| crystal | symmetry | case | theory | remark | result |
|---|---|---|---|---|---|
| YNi2Cu4 | - | (101)-oriented film, about 8 Å thick (on the ordered crystal's own axes) | HSE03 | - | work function 4.45 eV |
| MnFeGa | I4mm, #107 | - | PET-OMat-S (machine-learned potential) | without LO-TO splitting | top optical phonon 311 cm-1 |
| Hf4ZrS8Te2 | P3m1, #156 | sulfur-site selenium (site 2 of 8), 1 in 24 | rev-vdW-DF2 | doubtful: it includes the strain energy of another functional's geometry | substitution energy 0.55 eV |
| InGaAlSb3 | Pm, #6 | neutral antisite indium on the gallium sublattice (site 1 of 2), 48-atom cell, from the pure elements | PBEsol | - | defect formation energy 0.05 eV |
| MgPdGa | I4mm, #107 | - | r²SCAN | - | lattice constant a 3.269 Å; lattice constant c 8.898 Å |
| L12 ScRh3 | - | (111) slab, 9.0 Å film | optB88-vdW | doubtful: it includes the strain energy of another functional's geometry | surface energy 2.04 J/m2 |
| neodymium oxysulfide (Nd2O2S) | P-3m1, #164 | (11-20) slab, 3.9 Å film | r²SCAN | doubtful: the reference from which the result counts may be unsound | surface energy 0.58 J/m2 |
| Pt2S2SeTe | P2/m | neutral Te vacancy, 24-atom cell, from the pure elements | PET-MAD-S 1.6 (machine-learned potential) | doubtful: it includes the strain energy of another functional's geometry | defect formation energy 1.36 eV |